Calculated properties

r2SCAN-D4/SMD//B3LYP-D4 gives the aqueous cleavage of the Si-Si bond of SiH(SiH3)2-SiH3 (a cluster model of silicon) by F⁻ with NH4⁺ (3 further explicit waters, etchant at 1 mol/L, its parts already together, associative path) (remark: this method missed its lab check) a largest free energy barrier at 25 °C measured from the reactants or any preceding minimum of 131.6 kJ/mol and a log₁₀(k_TST/s⁻¹) per bond (25 °C, [preassociated etchant] = 1 M) of -10.3.
ωB97M-V/C-PCM//B3LYP-D4 gives the aqueous cleavage of the Ge-O bond of GeH2(GeH3)-OH (a cluster model of germanium) by HF with H3O⁺ (with 3 extra water molecules treated explicitly, 1 mol L⁻¹ preassembled etchant, via an associative pathway) (remark: this method missed its lab check; rough, as its top isn't a saddle) a largest free energy barrier at 25 °C measured from the reactants or any preceding minimum of 28.0 kJ/mol and a log₁₀(k_TST/s⁻¹) per bond (25 °C, [preassociated etchant] = 1 M) of 7.9.
ωB97M-V/C-PCM//B3LYP-D4 predicts that the aqueous cleavage of the Si-Si bond of SiH2-SiH2 in the ring SiH2(SiH2)3 (a cluster model of amorphous silicon) by HF (3 further explicit waters, etchant at 1 mol/L, associative path) (remark: this method missed its lab check) has a largest free energy barrier at 25 °C measured from the reactants or any preceding minimum of 86.5 kJ/mol and a decadic logarithm of the Eyring–Polanyi rate per bond in s⁻¹ at 25 °C with etchant at 1 mol dm⁻³ of -2.4.
PBE0-D3(BJ)/SMD//B3LYP-D4 predicts that H₃PO₄ attack on cyclic SiF₂O(SiH₂O)₂ (a molecular model of strained SiO₂) in aqueous solution with cleavage of the Si–O bond at SiF₂-O (3 extra explicit H2O, [etchant] = 1 M, associative alternative to the lowest pathway found) (remark: this method missed its lab check) has a largest free energy barrier at 25 °C measured from the reactants or any preceding minimum of 42.4 kJ/mol.
LC-ωPBE-D3(BJ)/SMD//B3LYP-D4 gives the reaction SiH₂(OH)-SiH₂SiH₃ + F⁻ (Si-Si cleavage, aqueous, Si cluster model) (with 3 extra explicit water molecules and 1 M etchant, via an associative route) (remark: this method missed its lab check) a largest free energy barrier at 25 °C measured from the reactants or any preceding minimum of 71.3 kJ/mol and a decadic logarithm of the Eyring–Polanyi rate per bond in s⁻¹ at 25 °C with etchant at 1 mol dm⁻³ of 0.3.
ωB97M-V/SMD//B3LYP-D4 predicts that the HF-assisted Si-O hydrolysis step in aqueous etching of SiO₂ (modeled by the Si(OH)₂F-OSi(OH)₃ cluster) (3 extra explicit H2O, [etchant] = 1 M, associative alternative to the lowest pathway found) (remark: this method missed its lab check) has a largest free energy barrier at 25 °C measured from the reactants or any preceding minimum of 84.1 kJ/mol.
r2SCAN-D4/SMD//B3LYP-D4 predicts that the aqueous cleavage of the Si-O bond of Si(CH2NH2)(OH)2-OSiH3 (a cluster model of a low-k film or a silane's monolayer) by F⁻ (3 extra explicit H2O, [etchant] = 1 M, associative alternative to the lowest pathway found) (remark: this method missed its lab check) has a largest free energy barrier at 25 °C measured from the reactants or any preceding minimum of 50.3 kJ/mol.
ωB97M-V/SMD//B3LYP-D4 predicts that the aqueous cleavage of the In-O bond of In(OH)2(H2O)-OSn(OH)3 (a cluster model of an oxide of In, Ga, Zn or Sn, such as IGZO or ITO) by HF (3 additional explicit water molecules, 1 M etchant, pathway in which the metal first binds the incoming group) (remark: this method missed its lab check; the metal has fewer neighbors than in many solids, so may react far more easily than its film; the metal may hold too few waters; ωB97M-V's barriers on metals are below measured ones; forms with a further bridge, which can be much lower, were left out) has a largest free energy barrier at 25 °C measured from the reactants or any preceding minimum of 49.4 kJ/mol and a decadic logarithm of the Eyring–Polanyi rate per bond in s⁻¹ at 25 °C with etchant at 1 mol dm⁻³ of 4.1.
ωB97M-V/SMD//B3LYP-D4 predicts that aqueous-phase Ge–H bond breaking induced by HF₂⁻ in the GeH(SiH₃)₂–H cluster representing SiGe (direct mechanism with no adduct intermediate, 3 additional explicit waters, etchant concentration 1 mol/L) (remark: this method missed its lab check; ωB97M-V's barriers for Ge and SiGe are far above those from measured etch rates) has a largest free energy barrier at 25 °C measured from the reactants or any preceding minimum of 134.4 kJ/mol, a decadic logarithm of the Eyring–Polanyi rate per bond in s⁻¹ at 25 °C with etchant at 1 mol dm⁻³ of -10.7 and a log_10 of the per-bond second-order Eyring rate constant (M⁻¹ s⁻¹) at 25 °C in the dilute limit of -10.7.
ωB97M-V/C-PCM//B3LYP-D4 predicts that ethylenediamine-assisted hydrolysis of the Si–Ge bond in Si(GeH₃)(OH)₂-GeH₃ (SiGe cluster model) in aqueous solution (with 3 extra explicit water molecules and 1 M etchant, via an associative route) (remark: this method missed its lab check; ωB97M-V's barriers for Ge and SiGe are far above those from measured etch rates) has a largest free energy barrier at 25 °C measured from the reactants or any preceding minimum of 32.4 kJ/mol and a decadic logarithm of the Eyring–Polanyi rate per bond in s⁻¹ at 25 °C with etchant at 1 mol dm⁻³ of 7.1.
ωB97M-V/SMD//B3LYP-D4 predicts that acidic Si–O hydrolysis (cluster: Si(OH)₂F-OSiH₃, model for: SiO₂, etchant: aq. H₃O⁺) (with 3 extra explicit water molecules and 1 M etchant, via an associative route) (remark: this method missed its lab check; probably too high, as the hydronium must stay beside the bond) has a largest free energy barrier at 25 °C measured from the reactants or any preceding minimum of 85.7 kJ/mol, a decadic logarithm of the Eyring–Polanyi rate per bond in s⁻¹ at 25 °C with etchant at 1 mol dm⁻³ of -2.2 and a log_10 of the per-bond second-order Eyring rate constant (M⁻¹ s⁻¹) at 25 °C in the dilute limit of -2.2.
LC-ωPBE-D3(BJ)/SMD//B3LYP-D4 predicts that HF₂⁻-induced splitting of Ge(SiH₃)(OH)₂-SiH₃ (SiGe model cluster) at its Ge–Si bond under aqueous conditions (no further explicit waters, etchant at 1 mol/L, associative path) (remark: this method missed its lab check; with so few waters the separated reactants lie too high, so the etchant seems too reactive; ωB97M-V's barriers for Ge and SiGe are far above those from measured etch rates) has a largest free energy barrier at 25 °C measured from the reactants or any preceding minimum of 136.6 kJ/mol and a decadic logarithm of the Eyring–Polanyi rate per bond in s⁻¹ at 25 °C with etchant at 1 mol dm⁻³ of -11.1.
ωB97M-V/C-PCM//B3LYP-D4 predicts that the breaking of the Si–N linkage by the HF₂⁻ ion in water for hydrogen-rich nitride or polysilazane modeled as the SiH₃-NHSiH₃ cluster (3 extra explicit H2O, [etchant] = 1 M, associative alternative to the lowest pathway found) (remark: this method missed its lab check; rough, as a constrained structure stands in for a saddle; ωB97M-V's Si-N barriers are far below those from measured etch rates) has a largest free energy barrier at 25 °C measured from the reactants or any preceding minimum of 57.8 kJ/mol.
ωB97M-V/SMD//B3LYP-D4 predicts that the hydrolysis of the Si–H bond of the silicon cluster model SiH(SiH₃)₂-H in water (microsolvated by 4 additional waters, in pure water, direct adduct-free channel, not the lowest channel located) (remark: this method missed its lab check) has a largest free energy barrier at 25 °C measured from the reactants or any preceding minimum of 129.5 kJ/mol.
ωB97M-V/C-PCM//B3LYP-D4 gives the aqueous cleavage of the Si-O bond of Si(OH)3-OSiH3 (a cluster model of SiO2) by H2O2 (keeping its O-O bond) (3 further explicit waters, etchant at 1 mol/L, an alternative to the lowest path found, associative path) (remark: this method missed its lab check) a largest free energy barrier at 25 °C measured from the reactants or any preceding minimum of 99.0 kJ/mol.
ωB97M-V/SMD//B3LYP-D4 gives the aqueous cleavage of the Si-O bond of Si(OH)-O at a corner of the prism Si6O9, on the edge between its two triangles, whose other corners bear H (a cluster model of SiO2) by acid hydrolysis with H3O⁺ (3 further explicit waters, etchant at 1 mol/L, associative path) (remark: this method missed its lab check; probably too high, as the hydronium must stay beside the bond) a largest free energy barrier at 25 °C measured from the reactants or any preceding minimum of 99.0 kJ/mol, a decadic logarithm of the Eyring–Polanyi rate per bond in s⁻¹ at 25 °C with etchant at 1 mol dm⁻³ of -4.5 and a log_10 of the per-bond second-order Eyring rate constant (M⁻¹ s⁻¹) at 25 °C in the dilute limit of -4.5.